First-principles data

CaMgSi (P4/nmm) | PBEsol | electronic density of states near the Fermi level (within about 0.2 eV): 0.127 states/eV per atom | arithmetic mean of the Voigt and Reuss shear moduli: 36.85 GPa | Hill-averaged Young's modulus: 89.17 GPa | c11: 104.3 GPa | c12: 16.83 GPa | c13: 31.46 GPa
Cd3Mg3S5Se (P3m1) | PBEsol | lowest optical phonon frequency at Γ (imaginary shown as negative): 27.06 1/cm | average ε∞: 5.201 | directionally averaged long-wavelength refractive index: 2.281
Al3As2Sb (P3m1), +4.5% shear strain between [11-20] and [1-100] | PBEsol | reciprocal of the direction-averaged inverse hole effective mass: 0.224 m_e | elastic strain energy: 6.012 meV atom⁻¹ | σ_shear: 1.712 GPa
Ta2W3Ge5Si5 (Cm) | PBEsol | electronic density of states near the Fermi level (within about 0.4 eV): 0.248 states/eV per atom